First-principles data

Task: estimate the r2SCAN meta-GGA result for a Si dangling bond (backed by two O and one Si) with added Br near the interface of SiO2 on Si(001) (model 2) (0.9 Å into the a-SiO₂ from interface 1) (remark: one site in one model; the defect moves or rebonds away from this site; the site was built around H, so may be tight; a lower structure may be missing; its depth differs with its charge; not checked against measurements).
Answer: passivation reaction energy (negative if exothermic) exchanging atoms with Br2 molecules (Fermi level at mid-gap of Si) -1.45 eV and passivation reaction energy (negative if exothermic) from HBr, releasing 1/2 H2 (Fermi level at mid-gap of Si) -0.92 eV

Task: estimate the r2SCAN meta-GGA result for a Si dangling bond (backed by three C) with added Br near the interface of SiO2 on the polar faces of 4H-SiC (0.8 Å into the 4H-SiC from interface 1, the Si face, (0001), of 4H-SiC against SiO2) (remark: one site in one model; the site was built around H, so may be tight; a lower structure may be missing; its depth differs with its charge; not checked against measurements).
Answer: passivation reaction energy (negative if exothermic) exchanging atoms with Br2 molecules (Fermi level at mid-gap of 4H-SiC) -0.77 eV and passivation reaction energy (negative if exothermic) from HBr, releasing 1/2 H2 (Fermi level at mid-gap of 4H-SiC) -0.23 eV